First-principles data

According to RPBE on r2SCAN geometries, Bi at the Al position in Al3Sc (space group Pm-3m) (rich limits from the elemental reference phases or the onset of spontaneous vacancy formation, neglecting secondary compound phases) (remark: not checked against measurements) has a solution energy of Bi under Al-rich conditions, relative to bulk Bi of 1.71 eV and a solution energy of Bi under Sc-rich conditions, relative to bulk Bi of 1.12 eV. At the DD-r2SCAN level, N at the O position in HfO2 (space group Pca21) (O site in a shell of 3 Hf, mean radius 2.10 Å, charge states +3 and +2 with net moments of 0 μB and 1 μB respectively) (remark: it has rearranged away from the named sites; a lower electronic state was found; the carrier changes its orbital on the way; one vibration describes it poorly; from an extrapolated curve; such barriers missed their lab check, and real ones can be far lower) shows a classical barrier for electron capture at charge state +3 (configuration-coordinate diagram) of 0.03 eV. According to harmonic transition-state theory on rev-vdW-DF2, SiH3Cl* → SiH3* + Cl* on the Si-terminated NbSi2(10-12) surface with 7.8 CH3O/nm² preadsorbed (in-plane cell area 1.53 nm²) (remark: this method missed its lab check on clean surfaces' barriers; the surface itself rearranges; an adsorbed state may be short-lived; it may split as it lands; the saddle has no imaginary mode on a rigid slab; the layer rearranges into a higher form than its reference, and a lower one may exist; the barrier may be too low, as DFT didn't follow the whole path) has a log10 of the rate constant of the forward reaction in s⁻¹ at 200 °C of -8.9, a log10 of the rate constant of the forward reaction in s⁻¹ at 300 °C of -5.7 and a log10 of the rate constant of the forward reaction in s⁻¹ at 400 °C of -3.4. According to rev-vdW-DF2, NH3(a) + F(a) → NH2(a) + HF(a) on NiAl(100) (Al-terminated) (remark: a reactant or product has no intact minimum) has a d_TS(N-H), breaking bond of 1.67 angstrom, a H···F distance in the TS geometry (bond making) of 0.98 angstrom, an imaginary frequency of the transition state (magnitude, rigid slab) of 156 1/cm, a q_Bader(ads) at the TS of -0.96 e and a zero-point energy contribution to the forward activation barrier of -0.07 eV. According to r2SCAN+rVV10//rev-vdW-DF2, the elementary step HI_ad → H_ad + I_ad on the Ru(0001) surface in the presence of 2.0 coadsorbed CH2CHCHCH2 per nm² (in-plane cell area 1.02 nm²) (remark: the same calculation in rev-vdW-DF2 missed its lab check on clean surfaces' barriers; the clean surface's value is doubtful) has a transition-state destabilization relative to the clean surface, both energies referenced to the gas (positive = less stable) of 0.21 eV. At the rev-vdW-DF2 level, solid Eu(C4H14NSi2)3(thf)2 (C4H14NSi2 has SMILES C[SiH](C)[N-][SiH](C)C) (molecular crystal in the P21/c structure, primitive cell of 4 formula units) shows an average Eu–N bond length of 2.308 angstrom, an average Eu–O bond length of 2.443 angstrom, a shortest intermolecular Si···H distance of 3.12 angstrom, an intermolecular d_min(H···H) of 2.15 angstrom and a shortest intermolecular C···H distance of 2.86 angstrom. At the rev-vdW-DF2 level, atomic Cl adsorbed on Al/Co-terminated CoAl(110) precovered with 6.6 H per nm² (0.91 nm² cell) shows a sum of net atomic Bader charges over the adsorbate of -0.66 e, a work function shift upon adsorption of -0.06 eV and a highest harmonic vibrational frequency of the adsorbate of 226 1/cm. According to transition-state theory with Eckart tunneling on r2SCAN-D4//ωB97X-D3(BJ), the gas-phase ligand exchange NbH3Cp2 + Zn(C2H5)2 → NbH2(C2H5)Cp2 + ZnH(C2H5) (remark: not checked against measurements) has a base-10 logarithm of the limiting high-pressure rate constant k_∞ in cm³ molecule⁻¹ s⁻¹ at 100 °C of -31.8, a base-10 logarithm of the limiting high-pressure rate constant k_∞ in cm³ molecule⁻¹ s⁻¹ at 200 °C of -28.3, a base-10 logarithm of the limiting high-pressure rate constant k_∞ in cm³ molecule⁻¹ s⁻¹ at 300 °C of -26.1 and a base-10 logarithm of the limiting high-pressure rate constant k_∞ in cm³ molecule⁻¹ s⁻¹ at 400 °C of -24.4. At the r2SCAN+rVV10 level, the band of the bend of SiH bonded to three Si (4 modes per cell) at the reacting site after the step O-H* + O-MoO2Cl* → (O)2MoO2* + HCl (earlier: MoO2Cl2 binds at O-H and loses Cl as HCl) on Si(100)-(2×1), with one OH and one H on each dimer, and every OH on the same side of the row (1.2 nm² cell) (remark: the product may have lower forms) shows a harmonic freq. (intensity-weighted avg.) of 616 1/cm and a harmonic wavenumber ν̃ of the deuterated analogue (D instead of H) of 455 1/cm. According to RPBE on r2SCAN geometries, Re migration by the vacancy mechanism in ZrC (space group Fm-3m) (on Zr's site, paired with a vacancy of Zr, rich limits set by the pure elements or spontaneous vacancies, ignoring other compounds) (remark: the same calculation in r2SCAN missed its lab check; a lower path may be missing; diffusion in real samples may be far faster) has a Q with thermal equilibrium vacancies (Zr-rich limit) of 10.21 eV and a Q with thermal equilibrium vacancies (C-rich limit) of 9.34 eV. According to PBE0-D3(BJ)/SMD//B3LYP-D4, aqueous Si-O bond rupture in the Si(OSiH3)2(NH2)-OSiH3 cluster model of Si oxynitride with H3PO4 as the etching species (with 3 extra explicit water molecules and 1 M etchant, via an associative route other than the lowest route identified) (remark: this method missed its lab check; rough, as a constrained structure stands in for a saddle) has a ΔG‡(25 °C, largest rise from reactants or any earlier minimum) of 46.8 kJ mol⁻¹. According to r2SCAN, H diffusion along the coincidence-site-lattice interface between Cu(111) and N-terminated WC-structured TaN(0001) (near-coincidence 4:3 cell, rotated through 30°, TaN layer under -0.6% and -0.6% in-plane strain) (remark: this method missed its lab check; an idealized interface) has a diffusion activation energy along [-101], including any defect formation of 0.92 eV, a diffusion activation energy along [1-21], including any defect formation of 0.92 eV, an activation energy difference relative to bulk diffusion, along the easiest direction of 0.56 eV and an E_a,gb(min) − E_a,bulk + ΔE_seg of 0.00 eV. At the RPBE//rev-vdW-DF2 level, the reaction HCOOH* → HCO* + OH* on Ir(111) precovered with 2.5 Me-amd per nm² (1.61 nm² cell, Me-amd: N,N'-dimethylacetamidinate) (remark: it binds differently on the clean surface; the clean surface's cell may differ in width) shows a transition-state destabilization relative to the clean surface, both energies referenced to the gas (positive = less stable) of 0.11 eV. At the r2SCAN level, polar orthorhombic (Pca21) ZrO2 with N on 1.56% of the anion sites and F on 1.56% of the anion sites (homogeneous switching, Pca2_1 → Pbcm → Pca2_1 with O crossing the cation planes, stress-free Zr32O62NF cell) (remark: not checked against measurements) shows an energy barrier for polarization reversal of 141.6 meV per formula unit, an energy of the switched state referenced to the as-built state, dopants staying on the same sites of 3.1 meV per formula unit and a half of the polarisation reversal 2P_s along the c-axis of 67.0 μC/cm2. At the r2SCAN+rVV10 level, the band of the N-H stretch of weakly hydrogen-bonded NH bonded to three Ga (one mode per cell) at the reacting site before the step N-H* + SiMe3(NMe2) → N-SiMe3* + HNMe2 on GaN(10-10) surface with each top-layer Ga capped by one NH2 and each top-layer N by one H (in-plane cell area of 1.0 nm²) (remark: rough for a hydrogen-bonded group) shows an anharmonic wavenumber ν̃_anh (Morse approximation) of 3154 1/cm. At the HSE06 ΔSCF on HSE06+D3(BJ) geometries level, an O atom (bonded to 2 Hf at 1.94 to 1.99 Å with an angle of 107°; 2.5 Å from the defect's centre; 1.1 Å into the amorphous HfO2 from the interface) at an O vacancy (charge 0; 3.2 Å into the amorphous HfO2 from the interface) in a stack of a-HfO2 on monolayer WS2 (remark: atoms' shifts narrowly missed their lab check; one small model of the interface) shows a change in the same atom's O 1s binding energy on introducing the defect of -0.01 eV. At the rev-vdW-DF2//r2SCAN+rVV10 level, the etch step CH2F2(g) → CH2F (on 1 Sb) + F (on 1 Ga) (CH2F2 breaking its C-F bond) on bare GaSb(110) slab (simulation cell of 1.58 nm²) (remark: not checked against measurements) shows an adsorption energy of the pre-reaction complex (negative if exothermic) of -0.25 eV and a product energy minus the sum of the isolated reactant energies of -0.71 eV. At the PBEsol level, a 5-atom rhenium nucleus on the surface of monolayer MoSe2 (best structure from the search, no reaction with the substrate) (remark: the same calculation in r2SCAN+rVV10 missed its lab check) shows a formation energy per atom with respect to bulk metal of 3.57 eV and a per-atom atomization energy of the supported cluster, to free atoms and the bare surface of 5.22 eV. According to r2SCAN, an additional sodium atom in the amorphous NbN matrix (relaxation started from the biggest holes in the network, averaged over sites) (remark: a learned potential made the glass) has an electrons lost by Na at its resting site (Bader analysis) of 0.80 e, a volume enclosed by the zero-flux surfaces around Na at its equilibrium site of 6.5 Å³, a local moment on the Na atom at its resting site of 0 Bohr magnetons and a nearest-neighbor distance of Na in the relaxed structure of 2.18 angstrom. According to G0W0@ωB97X-D3(BJ)//ωB97X-D3(BJ), gaseous AlH2(SiH3) (name: dihydrido(silyl)aluminium) has an IE of occupied level 1, numbered from the top with degenerate levels merged of 10.1 eV. At the rev-vdW-DF2 level, NH2 adlayer on the Si/Ti-terminated Ti5Si3(0001) surface (in-plane cell area 1.44 nm²) (remark: the surface itself rearranges) shows a work function at a coverage of 14.6 per nm² of 2.36 eV and an average QTAIM (Bader) charge per adsorbate at 14.6 nm⁻² of -0.74 e. According to r2SCAN, N_C substitutional defect at a 90° Shockley partial with C core in SiC (space group F-43m) (Burgers vector 1/6⟨112⟩, line along ⟨110⟩, glide plane (111), core structure: glide set, with the double-period reconstruction, one defect per 12.3 Å of line) (remark: this method missed its lab check in Si) has a binding energy to the dislocation (positive = attractive) at a Fermi level 0.52 eV above the VBM of 0.46 eV and a binding energy to the dislocation (positive = attractive) at a Fermi level 1.72 eV above the VBM of 1.14 eV. According to RPBE on rescaled r2SCAN geometries, a suspended (100)-oriented film, 0.63 nm in thickness, of Cu3Al (space group Pmmn) (a shorter than b, 3 atomic layers, 300 K, current along [001]) (remark: not checked against measurements) has a conductance per unit width in the ballistic limit of 7.89 G₀/nm, a Sharvin conductance per unit cross section G_Sh/A of 0.951 ×10¹⁵ S/m², an area-normalized ballistic conductance relative to bulk of 1.02 and a relative conductivity σ/σ_bulk (constant-τ approximation, same τ for both) of 0.990. At the LDA level, a 6-layer WSe2 film with stacking AbA BcB CaC BcB CaC BcB, lettered from the bottom (sites labeled bottom to top, uppercase for anions and lowercase for cations) (remark: not checked against measurements; the LDA lacks long-range dispersion) shows an interlayer E_bind (per interface) of 12.44 meV Å⁻². According to detailed balance with unit sticking on r2SCAN+rVV10//rev-vdW-DF2, CH3NC(CH3)NCH2 adsorbed on Al/Ru-terminated RuAl(110) (remark: the same calculation in rev-vdW-DF2 missed its lab check on binding energies; the slab's lower magnetic state isn't used) has a log10 k_des(200 °C) in s⁻¹ of -18.1, a log10 k_des(300 °C) in s⁻¹ of -11.6 and a log10 k_des(400 °C) in s⁻¹ of -7.1. According to r2SCAN, Pt(i) diffusion in zircon-type ZrSiO4 (path: the lowest for long-range travel along one line, charge 0) (remark: a rival form or path lies close; not checked against measurements) has a volume of migration, defined as +∂E_m/∂p of 2.2 Å³, a strain derivative of the migration barrier for biaxial strain in the (001) plane (tensile positive) of -71 meV/%, a lowest (signed) strain coefficient of the migration energy among orientations, under uniaxial tension along [100] of -41 meV/% and a largest (most positive) strain coefficient of the migration energy among orientations, under uniaxial tension along [100] of -27 meV/%. At the HSE06 on r2SCAN+rVV10 geometries level, Hf0.5Zr0.5O2 + 12.5 at.% La + 6.25 at.% W (cation basis), orthorhombic Pbca, antipolar (σ = 0, single SQS configuration, Hf13Zr13La4W2O64) (remark: not checked against measurements) shows a total energy difference with respect to the polar Pca2_1 polymorph of 10.7 meV per formula unit. According to r2SCAN+rVV10, the reaction Si-O + H2O → Si-OH + H-O of one molecule with one Si-O bond in amorphous TiSi2O6 (at one 1.64 Å bond picked for a low product, with the attacked Si bonded to 4 O, and the leaving O to 1 Si and 1 Ti at an angle of 140° to the bond) (remark: this method missed its lab check on reaction energies; a learned potential made the glass; the search is unsure in glasses with a metal) has a ΔG of reaction at 25 °C, 1 bar per gas of -0.61 eV, a ΔG of reaction at 400 °C, 1 bar per gas of -0.01 eV and a ΔG of reaction at 900 °C, 1 bar per gas of 0.74 eV. At the rev-vdW-DF2 level, the transfer of one hydrogen atom from SiH3Cl* to the surface, leaving SiH2Cl*, on Ni/Si-terminated NiSi(111) at an initial coverage of 7.8 Ni* per nm² (in-plane cell area 1.16 nm²) (remark: not checked against measurements; an adsorbed state may be short-lived; it may split as it lands) shows a ΔE_r (each adsorbed species calculated separately) of -0.97 eV. At the r2SCAN level, diffusion of the pair of substitutional S and a vacancy on Si sites along the (131) twin boundary in C54 TiSi2 (with a the shortest axis and c the longest) (remark: not checked against measurements) shows an activation energy for migration along [10-1] of 2.13 eV, a migration energy barrier for the in-plane direction perpendicular to [10-1] of 2.30 eV, a lowest-direction migration energy relative to bulk of 1.24 eV and a migration barrier in the easiest direction minus the bulk's, plus the segregation energy of -0.27 eV. At the r2SCAN on HSE06 geometries level, the complex formed by Ga at the Sn position and Ga at the Sn position in rutile SnO2 (spin-1/2 center with charge -1, near-Cs symmetry) shows a N↑ − N↓ summed over all Ga atoms of -0.01 electrons, a N↑ − N↓ summed over all O atoms of 1.03 electrons and a N↑ − N↓ summed over all Sn atoms of -0.01 electrons. According to r2SCAN+rVV10 on rev-vdW-DF2 geometries, an ordered monolayer of the aminosilane C15H33NSi (O-H* + R-SiMe2(NMe2) → O-SiMe2R* + HNMe2, R = undec-10-enyl) on hydroxylated α-Al2O3(0001) slab with 15.3 bridging OH per nm² of surface (remark: not checked against measurements; a small difference, which magnifies errors) has a reaction energy per additional molecule as coverage goes from 2.04 to 2.56 nm⁻² (negative if favourable) of -0.7 eV and a reaction energy per additional molecule as coverage goes from 2.56 to 3.41 nm⁻² (negative if favourable) of 2.3 eV.